Computed values

Ba₂Au₆ZnGa (space group R3̄m, #166) by DFT (r2SCAN) => d_NN(Au–Ga) 2.52 angstrom, d_NN(Au–Zn) 2.57 angstrom, d_NN(Ba–Au) 3.48 angstrom
Pd₉Cu₂In (space group P4/mmm, #123) by DFT (r2SCAN) => electronic density of states at the Fermi level N(E_F) 0.89 per eV per atom
NdBC (space group P2₁2₁2₁, #19) by DFT (r2SCAN) => elastic constant C44 67.0 GPa, elastic constant C55 31.6 GPa, elastic constant C66 67.3 GPa
RbSbH₂Br₈ (space group P1̄, #2) by r2SCAN+rVV10 => valence-band density-of-states effective mass 3.4 m0, hole effective density of states (Nv) at 300 K 1.6e+20 cm⁻³, VB1–VB2 splitting 0.20 eV